Compound & Space group & Functional & Result \\
\hline
Rb₂KAs & P6₃/mmc, no. 194 & DFT-PBEsol & elastic constant C33 26.56 GPa; elastic constant C44 5.47 GPa; Poisson's ratio (Hill average) 0.284; longitudinal speed of sound in a polycrystal 2.700 km/s; transverse speed of sound in a polycrystal 1.484 km/s; elastic Debye temperature 144.4 K \\
ZrTi₆N₇ & I4/mmm, no. 139 & DFT-PBEsol & elastic constant C33 618.7 GPa; elastic constant C44 160.0 GPa; Poisson's ratio (Hill average) 0.226 \\
LaZr₂Ir₂ & I4/mmm, no. 139 & DFT-PBEsol & elastic constant C33 181.1 GPa; elastic constant C44 23.62 GPa; Poisson's ratio (Hill average) 0.385; longitudinal speed of sound in a polycrystal 4.146 km/s; transverse speed of sound in a polycrystal 1.794 km/s; elastic Debye temperature 214.6 K \\
Co₅Cu₂Al₇ & P4/mmm, no. 123 & DFT-PBEsol & elastic constant C33 234.5 GPa; elastic constant C44 135.7 GPa; Poisson's ratio (Hill average) 0.251 \\
Ir₅Pt & P4/mmm, no. 123 & DFT-PBEsol & elastic constant C33 571.9 GPa; elastic constant C44 221.5 GPa; Poisson's ratio (Hill average) 0.269; longitudinal speed of sound in a polycrystal 5.305 km/s; transverse speed of sound in a polycrystal 2.980 km/s; elastic Debye temperature 407.6 K \\
Ta₅Nb₃ & P4/mmm, no. 123 & DFT-PBEsol & elastic constant C33 288.6 GPa; elastic constant C44 59.10 GPa; Poisson's ratio (Hill average) 0.361; longitudinal speed of sound in a polycrystal 4.476 km/s; transverse speed of sound in a polycrystal 2.086 km/s; elastic Debye temperature 268.8 K \\
HfZrSiGeO₈ & I-4m2, no. 119 & DFT-PBEsol & elastic constant C33 463.7 GPa; elastic constant C44 94.57 GPa; highest zone-centre vibration of the computed cell 967.1 cm⁻¹; energy of mixing from Hf2SiGeO8 and Zr2SiGeO8 in the I-4m2 structure 0.268 meV/atom; Poisson's ratio (Hill average) 0.308; longitudinal speed of sound in a polycrystal 7.508 km/s \\
Hf₄AuZnN₂ & P-6m2, no. 187 & DFT-PBEsol & elastic constant C33 284.6 GPa; elastic constant C44 67.17 GPa; Poisson's ratio (Hill average) 0.293; longitudinal speed of sound in a polycrystal 4.531 km/s; transverse speed of sound in a polycrystal 2.453 km/s; elastic Debye temperature 327.6 K \\
Al2SnTe & I-42d & BEEF-vdW & elastic constant C33 61.58 GPa; elastic constant C44 28.17 GPa; highest zone-centre vibration of the computed cell 326.3 cm⁻¹; Poisson's ratio (Hill average) 0.259; longitudinal speed of sound in a polycrystal 4.197 km/s; transverse speed of sound in a polycrystal 2.395 km/s \\
ZrGe2O6 & P-31m & DFT-PBEsol & elastic constant C33 307.8 GPa; elastic constant C44 143.6 GPa; Poisson's ratio (Hill average) 0.277; longitudinal speed of sound in a polycrystal 8.073 km/s; transverse speed of sound in a polycrystal 4.486 km/s; elastic Debye temperature 679.9 K \\
NaMg₂AlSe₄ & I-42m, no. 121 & DFT-PBEsol & elastic constant C33 34.76 GPa; elastic constant C44 20.56 GPa; Poisson's ratio (Hill average) 0.366; longitudinal speed of sound in a polycrystal 4.038 km/s; transverse speed of sound in a polycrystal 1.858 km/s; elastic Debye temperature 210.1 K \\
Ti₂V₃Ir & R-3m, no. 166 & DFT-PBEsol & elastic constant C33 349.0 GPa; elastic constant C44 93.99 GPa; Poisson's ratio (Hill average) 0.321; longitudinal speed of sound in a polycrystal 6.078 km/s; transverse speed of sound in a polycrystal 3.123 km/s; elastic Debye temperature 426.7 K \\
Au5Ag4Zn4 & I4/m & DFT-PBEsol & elastic constant C33 157.2 GPa; elastic constant C44 41.16 GPa; Poisson's ratio (Hill average) 0.410; longitudinal speed of sound in a polycrystal 3.568 km/s; transverse speed of sound in a polycrystal 1.392 km/s; elastic Debye temperature 186.7 K \\
Mg₃Y₃IrPt₂ & P-62m, no. 189 & DFT-PBEsol & elastic constant C33 123.6 GPa; elastic constant C44 40.37 GPa; Poisson's ratio (Hill average) 0.348; longitudinal speed of sound in a polycrystal 4.060 km/s; transverse speed of sound in a polycrystal 1.959 km/s; elastic Debye temperature 239.3 K \\
Ba₄CaZn & P4/mmm, no. 123 & DFT-PBEsol & elastic constant C33 19.13 GPa; elastic constant C44 10.51 GPa; Poisson's ratio (Hill average) 0.232; longitudinal speed of sound in a polycrystal 2.495 km/s; transverse speed of sound in a polycrystal 1.474 km/s; elastic Debye temperature 135.6 K \\
Zr₂V₃Al & R-3m, no. 166 & hybrid DFT (HSE06) & elastic constant C33 208.9 GPa; elastic constant C44 44.22 GPa; Poisson's ratio (Hill average) 0.412 \\
Ba2AgSbO6 & I4/m & DFT-PBEsol & elastic constant C33 120.8 GPa; elastic constant C44 21.55 GPa; Poisson's ratio (Hill average) 0.344; longitudinal speed of sound in a polycrystal 4.842 km/s; transverse speed of sound in a polycrystal 2.361 km/s; elastic Debye temperature 324.6 K \\
Pt4Cu3 & I4/mmm & DFT-PBEsol & elastic constant C33 253.9 GPa; elastic constant C44 105.1 GPa; Poisson's ratio (Hill average) 0.353; longitudinal speed of sound in a polycrystal 4.418 km/s; transverse speed of sound in a polycrystal 2.103 km/s; elastic Debye temperature 295.9 K \\
MgPt₂Ga & P6₃/mmc, no. 194 & DFT-PBEsol & elastic constant C33 193.2 GPa; elastic constant C44 42.70 GPa; Poisson's ratio (Hill average) 0.357; longitudinal speed of sound in a polycrystal 4.134 km/s; transverse speed of sound in a polycrystal 1.952 km/s; elastic Debye temperature 257.2 K \\
AgHg2AlS4 & I-42m & DFT-PBEsol & elastic constant C33 76.84 GPa; elastic constant C44 24.35 GPa; Poisson's ratio (Hill average) 0.376; longitudinal speed of sound in a polycrystal 3.876 km/s; transverse speed of sound in a polycrystal 1.728 km/s; elastic Debye temperature 204.4 K \\
In₂Al₄P₃Sb₃ & P3m1, no. 156 & DFT (LDA) & elastic constant C33 126.2 GPa; elastic constant C44 27.66 GPa; Poisson's ratio (Hill average) 0.283; Vickers hardness (empirical estimate) 4.699 GPa \\
AgSnBi & R-3m, no. 166 & DFT-PBEsol & elastic constant C33 64.81 GPa; elastic constant C44 20.60 GPa; Poisson's ratio (Hill average) 0.349; longitudinal speed of sound in a polycrystal 2.715 km/s; transverse speed of sound in a polycrystal 1.308 km/s; elastic Debye temperature 144.2 K \\
Sc2Ag3 & I4/mmm & DFT-PBEsol & elastic constant C33 135.3 GPa; elastic constant C44 48.58 GPa; Poisson's ratio (Hill average) 0.359 \\
CsTlO₂ & R-3m, no. 166 & WC & elastic constant C33 135.2 GPa; elastic constant C44 27.09 GPa; Poisson's ratio (Hill average) 0.329; longitudinal speed of sound in a polycrystal 3.740 km/s; transverse speed of sound in a polycrystal 1.889 km/s; elastic Debye temperature 239.9 K \\
Hf₄GaSi & I422, no. 97 & hybrid DFT (HSE06) & elastic constant C33 272.4 GPa; elastic constant C44 111.8 GPa; highest zone-centre vibration of the computed cell 306.2 cm⁻¹; Poisson's ratio (Hill average) 0.211; longitudinal speed of sound in a polycrystal 4.773 km/s; transverse speed of sound in a polycrystal 2.888 km/s \\
Ti₃Pd₂ & P4/mmm, no. 123 & DFT-PBEsol & elastic constant C33 220.8 GPa; elastic constant C44 89.01 GPa; largest spin moment on one atom 0.000 μB; Poisson's ratio (Hill average) 0.341; longitudinal speed of sound in a polycrystal 5.519 km/s; transverse speed of sound in a polycrystal 2.711 km/s \\
Cu₂ZnBr₄ & P-42m, no. 111 & DFT (r2SCAN) & elastic constant C33 38.45 GPa; elastic constant C44 17.82 GPa; Poisson's ratio (Hill average) 0.325; longitudinal speed of sound in a polycrystal 3.004 km/s; transverse speed of sound in a polycrystal 1.528 km/s; elastic Debye temperature 173.6 K \\
VWGe₄ & P4/mmm, no. 123 & DFT-PBEsol & elastic constant C33 348.1 GPa; elastic constant C44 163.9 GPa; Poisson's ratio (Hill average) 0.188; longitudinal speed of sound in a polycrystal 5.901 km/s; transverse speed of sound in a polycrystal 3.657 km/s; elastic Debye temperature 491.4 K \\
AuCu3Sn2Bi2 & P3m1 & DFT-PBEsol & elastic constant C33 145.4 GPa; elastic constant C44 38.30 GPa; Poisson's ratio (Hill average) 0.352; longitudinal speed of sound in a polycrystal 3.473 km/s; transverse speed of sound in a polycrystal 1.659 km/s; elastic Debye temperature 202.5 K \\
AgIn₃P₂Te₂ & P-4m2, no. 115 & DFT-PBEsol & elastic constant C33 73.82 GPa; elastic constant C44 24.93 GPa; Poisson's ratio (Hill average) 0.337 \\
Ti₅In & P-62m, no. 189 & DFT-PBEsol & elastic constant C33 215.2 GPa; elastic constant C44 48.58 GPa; Poisson's ratio (Hill average) 0.308; longitudinal speed of sound in a polycrystal 5.779 km/s; transverse speed of sound in a polycrystal 3.043 km/s; elastic Debye temperature 391.5 K \\
Zr₄Sb₂AsP & P-3m1, no. 164 & DFT-PBEsol & elastic constant C33 195.7 GPa; elastic constant C44 117.7 GPa; Poisson's ratio (Hill average) 0.264; longitudinal speed of sound in a polycrystal 5.489 km/s; transverse speed of sound in a polycrystal 3.110 km/s; elastic Debye temperature 372.3 K \\